First-principles data

r²SCAN predicts that Rh₂IrSe₆ in C2/m has a L* of 77, a color coordinate a* of -2, a b* of 0.00 and a C*ab of 2.